At the PBEsol+DMFT level, tetragonal CaNiGa6 (P4/mmm) shows a largest lasting moment of a d shell in the paramagnet of 0.031 μB, a largest instantaneous moment of a d shell of 0.958 μB and a mass enhancement of the quasiparticles of 1.031.
At the B3LYP level, monoclinic NaLiMgCl4 (P2/m) shows a calculated band gap of 7.2 eV.
According to r2SCAN-L, hexagonal Mo4InC2As (P-6m2) has a density of states within about 0.2 eV of the Fermi level of 0.625 states/eV per atom.
At the r2SCAN+SOC level, tetragonal SnAuAgIn (P4_2/mmc) shows a density of states within about 0.2 eV of the Fermi level of 0.385 states/eV per atom.
According to hybrid DFT (HSE06), chalcopyrite CdSiAs2 (+2% (100) biaxial strain) has a lattice constant c of 11.18 Å, a density of 4.925 g/cm³, a mean distance to the nearest neighbour of 2.451 Å, a shortest distance from Cd to its first shell of neighbours of 2.663 Å, a longest distance from Cd to its first shell of neighbours of 2.670 Å and a strain normal to the (100) plane of -1.947 %. Experiment gives unstrained CdSiAs2 (chalcopyrite, I-42d) a = 5.884, c = 10.882 Å (298 K) and a density of 5.12 g/cm³ (from lattice constants).
According to DFT (PBEsol), monoclinic NaZrO3 (C2/m) has a volume of 13 Å³ per atom.
According to PBEsol+D3(BJ)-ATM, cubic MgHfIrGa (F-43m) (remark: doubtful) has a static dielectric constant of 32.
At the DFT-LDA level, orthorhombic RbAgZnSe2 (Cmme) shows a calculated band gap of 1.3 eV.
According to DFT (r2SCAN), monoclinic Cu2HgGeS2Te2 (C2) (remark: without LO-TO splitting) has a highest zone-center phonon frequency of 333 cm⁻¹.
At the PET-MAD-S 1.6 (machine-learned potential) level, rhombohedral ordered Ga0.8Al0.2P0.2Sb0.8 (R3m) shows a lowest optical phonon at the zone centre (negative if imaginary) of 37.40 cm⁻¹.
According to DD-r2SCANH, rhombohedral ordered AlAs0.4P0.6 (R3m) (+1.5% (0001) biaxial strain) has a calculated smallest direct gap of 3.196 eV.
According to rMS-RPBEl, body-centered cubic Au has a density of states within about 0.4 eV of the Fermi level of 0.278 states/eV per atom.
At the r2SCAN+rVV10 level, delafossite PdCoO2 (under 7.5 GPa pressure) shows a volume of 10 Å³ per atom.
According to DFT (r2SCAN), AlSn3Cu2 (Fmm2) (-3.6% uniaxial strain along [010]) has a lowest optical phonon at the zone centre (negative if imaginary) of 69.30 cm⁻¹.
At the DFT (r2SCAN) level, Nb2TaMo3 (P4mm) shows a formation energy of -0.1 eV per atom.
At the WC level, cubic BaSrAuSb (F-43m) shows a mean electron effective mass of 0.15 electron masses.
At the DFT-LDA level, monoclinic NiFe5 (P2/m) (remark: doubtful: it includes the strain energy of another functional's geometry) shows a formation energy of 0.2 eV per atom.
At the AM05 level, LaPdAs (F-43m) shows a formation energy of -1.0 eV per atom.
At the GW (G0W0 from PBE) level, β-cristobalite SiO2 (I-42d) (ε_biax = +4.5% in the (110) plane, all other strains zero) shows a calculated band gap of 8.5 eV. Experimentally, unstrained SiO2 (phase not stated) has a band gap of 9.0 eV (indirect).
According to MACE-MPA-0 (machine-learned potential), monoclinic Tl2LiAgThO4 (Cm) has a formation energy of -1.9 eV per atom.
According to DFT (PBEsol), Mg3BN3 (P4/mmm) has an elastic constant C33 of 268.5 GPa, an elastic constant C44 of 23.36 GPa, a Poisson's ratio (Hill average) of 0.306, a longitudinal speed of sound in a polycrystal of 8.256 km/s, a transverse speed of sound in a polycrystal of 4.363 km/s and an elastic Debye temperature of 659.7 K.
According to hybrid DFT (HSE06), orthorhombic ordered Sn0.5Si2Ge1.5C (Imm2) has a volume of 17 Å³ per atom.
At the HISS level, cubic PdGa (Pm-3m) shows a calculated band gap of 0.0 eV.
At the DFT (PBEsol) level, rhombohedral CdAl4As4S (R3m) shows an elastic constant C13 of 39.50 GPa, an elastic constant C33 of 134.3 GPa, an elastic constant C44 of 29.49 GPa, a Poisson's ratio (Hill average) of 0.288, a longitudinal speed of sound in a polycrystal of 5.403 km/s and a transverse speed of sound in a polycrystal of 2.947 km/s.